Formula	Space group	Case	Theory	Remark	Result
Mg3Y3Au2Ga	P-62m, #189	neutral Ga interstitial, periodic cell with 27 atoms	DFT-r2SCAN	-	electronic density of states near the Fermi level (within about 0.4 eV) 0.526 states/eV per atom
La6GeAs3S2	P-1, #2	Al atom occupying an As lattice site (site 2 of 2), 1/9 substitution	DFT-r2SCAN	-	electronic density of states near the Fermi level (within about 0.4 eV) 0.339 states/eV per atom
Ca2AgSi3	Fmmm, #69	-	DFT-PBEsol	-	electronic density of states near the Fermi level (within about 0.4 eV) 0.246 states/eV per atom
Pt5Ga3	Pbam, #55	-	DFT-PBEsol	-	electronic density of states near the Fermi level (within about 0.4 eV) 0.300 states/eV per atom; Hill shear modulus 54.46 GPa; isotropic Young's modulus in the Voigt–Reuss–Hill (VRH) scheme 150.6 GPa; ν_VRH 0.383; longitudinal sound velocity vl (polycrystalline) 4.139 km s⁻¹; polycrystalline shear wave velocity 1.803 km s⁻¹
Sc5As2Se2	Cmce, #64	Y atom occupying a Sc lattice site (next to 4 As and 2 Se), 1/20 substitution	DFT-PBEsol	-	electronic density of states near the Fermi level (within about 0.4 eV) 0.733 states/eV per atom
HfZr2MoC4	R3m, #160	Mn atom occupying a Mo lattice site, 1/4 substitution	DFT-PBEsol	-	electronic density of states near the Fermi level (within about 0.4 eV) 0.284 states/eV per atom; spin polarisation of the electronic states near the Fermi level 4.41 %; cell spin magnetic moment 2.36 Bohr magnetons; highest spin moment of any atom 2.334 Bohr magnetons
Ti4Si3Ge	P2/m	neutral Ti-on-Si antisite (site 3 of 3), 32-atom cell	DFT-PBEsol	-	electronic density of states near the Fermi level (within about 0.4 eV) 0.664 states/eV per atom
Hf2TaSe6	-	neutral missing Se atom (next to 3 Hf) in a sheet, periodic cell with 27 atoms	DFT-HSE06	doubtful	electronic density of states near the Fermi level (within about 0.4 eV) 0.246 states/eV per atom
Nb12MoAl3	Pmmm, #47	neutral missing Nb atom (site 5 of 5), periodic cell with 32 atoms	HISS	-	electronic density of states near the Fermi level (within about 0.4 eV) 0.705 states/eV per atom
RuNiCu4Al6	P4mm, #99	neutral missing Al atom (site 6 of 6), periodic cell with 48 atoms	r2SCAN+SOC	-	electronic density of states near the Fermi level (within about 0.4 eV) 0.282 states/eV per atom
AgInSe2	R-3m, #166	Bi atom occupying a Se lattice site, 3.85% Bi substitution	BEEF-vdW	-	electronic density of states near the Fermi level (within about 0.4 eV) 0.312 states/eV per atom
CaLaPt4In2	P-6m2, #187	Pd atom occupying a Pt lattice site (next to 3 Ca, 3 In, 1 La and 4 Pt), 1/16 substitution	rev-vdW-DF2	-	electronic density of states near the Fermi level (within about 0.4 eV) 0.438 states/eV per atom
Sc2Ge3S3Te3	R3m, #160	Pb atom occupying a Sc lattice site (3-fold site), 1/6 substitution	vdW-DF2	-	electronic density of states near the Fermi level (within about 0.4 eV) 0.183 states/eV per atom
Mg2MoPd9	P4/mmm, #123	-	DFT-PBEsol	-	electronic density of states near the Fermi level (within about 0.4 eV) 0.780 states/eV per atom
LaPdGeN	P4/nmm, #129	-	DFT-PBEsol	-	electronic density of states near the Fermi level (within about 0.4 eV) 0.373 states/eV per atom
Sc6SbS4	P2_1/m, #11	Bi atom occupying a Sb lattice site, 1/4 substitution	DFT (LDA)	-	electronic density of states near the Fermi level (within about 0.4 eV) 0.631 states/eV per atom
La2PdZn	P2_1/m, #11	Mg atom occupying a Zn lattice site, 1/8 substitution	r2SCAN+SOC	-	electronic density of states near the Fermi level (within about 0.4 eV) 0.907 states/eV per atom
Hf2Si	I4/mcm, #140	Ta atom occupying a Hf lattice site, 1/16 substitution	OFR2	-	electronic density of states near the Fermi level (within about 0.4 eV) 0.426 states/eV per atom
Sc2HfP2	P4/mbm, #127	Cl atom occupying a P lattice site, 1/16 substitution	DFT-r2SCAN	-	electronic density of states near the Fermi level (within about 0.4 eV) 0.661 states/eV per atom
SrNiAl2	R-3m, #166	Pb atom occupying an Al lattice site, 1/16 substitution	DFT-r2SCAN	-	electronic density of states near the Fermi level (within about 0.4 eV) 0.577 states/eV per atom
HfZrSe2Te2	Pm	-	r2SCAN+D3(BJ)	-	electronic density of states near the Fermi level (within about 0.4 eV) 0.147 states/eV per atom
In5Se6	C2/m	Cl substituting for Se (site 2 of 2), 5.56% Cl	r2SCAN+SOC	-	electronic density of states near the Fermi level (within about 0.4 eV) 0.197 states/eV per atom
Pt3Al	P4/mbm, #127	Hf atom occupying an Al lattice site, 1/8 substitution	DFT-PBEsol	-	electronic density of states near the Fermi level (within about 0.4 eV) 0.548 states/eV per atom
TaReSi	P31m, #157	-	DFT-r2SCAN	-	electronic density of states near the Fermi level (within about 0.4 eV) 0.532 states/eV per atom